{"compound": "perovskite-type SrTiO3 in which calcium replaces 4 of the strontium atoms in 8 formula units", "system": "one quasi-random cell, (001) film at +1% biaxial strain, space group Pm", "method": "r2SCAN+rVV10", "remark": "not checked against measurements; for one orientation of the dopants", "½(σ11 + σ22) in the film plane (positive when tensile) [GPa]": 1.7}